Calculated properties

Crystal  Space group  Case  Functional  Remark  Electron affinity [eV]
TbSeO3Cl  Pnma  (010) surface, 7.0 Å film  DFT-HSE06  -  2.3
AuLa2P2O(110) surface  C2/m  11.9 Å thick layer  DFT-PBEsol  -  2.5
Zr3S2Se3Te  Cm  sheet, 1 layer  rVV10  -  5.2
VTe2H  R3m  2D slab, number of layers: 3  TASK  -  3.8
CuO2Br(11-20) surface  R-3m  4.7 Å thick layer  HISS  doubtful  6.2
BaCuPS4  I-4  (100) surface, 6.8 Å film  DFT-r2SCAN  -  2.7
CoAgCl3  -  2D slab  r2SCAN+rVV10  -  5.1
In4RbI5  -  thin film exposing the (100) face, film thickness ~11 Å, {310}-oriented with respect to the parent cubic axes, Tl in place of the outermost In  DFT-HSE06  -  2.3